Simulation summary

formula, case, functional, remark, transition-state energy relative to the gas-phase molecule and pristine glass [eV], activation barrier ΔE‡ referenced to the molecule's most stable precursor state at the bond [eV]
"hydrogenated amorphous silicon carbide (a-SiC:H, 42 at.% H, Si40C44H60 cell)", "reaction Si-H + H2S → Si-SH + H2 of one molecule with one Si-H bond, single representative site, d(Si–H) = 1.51 Å, attacked Si coordination: 1 H + 3 C, leaving H coordination: 1 Si", PBE0-D3(BJ) on r2SCAN+rVV10 geometries, "barely checked against measurements; the glass is a bond-switching model; probably about 0.2 eV too low, to judge by coupled cluster on molecules", 2.41, 2.45
GeSe2 glass, "reaction Ge-Se + H2O → Ge-OH + H-Se of one molecule with one Ge-Se bond, for one representative 2.39 Å Ge–Se bond, attacked Ge coordinated by 4 Se, leaving Se by 2 Ge, Ge–Se–Ge angle 78°", r2SCAN on r2SCAN+rVV10 geometries, "barely checked against measurements; a learned potential made the glass; probably about 0.2 eV too low, to judge by coupled cluster on molecules; the highest of 2 saddles", 1.28, 1.52